Within PET-MAD-S 1.6 (machine-learned potential), ordered Sr₀.₇₅Ca₀.₂₅Ag₂Al₂ in I4mm is found to have a formation energy of -0.25 eV/atom.
Within rSCAN, a sheet of GaS2 in P-1 (1 layer) (remark: doubtful: it includes the strain energy of another functional's geometry) is found to have a formation energy of -0.56 eV/atom.
Within GAM, ordered TaVSi₂As₁.₅P₀.₅ in I4mm is found to have a formation energy of -0.47 eV/atom.
Within DFT (r2SCAN), Sc6Zr2Ag in P-62m is found to have a formation energy of -0.07 eV/atom.